As measured, InP (F-43m) has a band gap of 1.35 eV (sphalerite, at Γ). Within HSE06, indium monophosphide (InP) is found to have a computed largest eigenvalue gap in the neighborhood of the Fermi level of 1.337 eV and a computed E_gap (HOMO-LUMO) of 1.337 eV.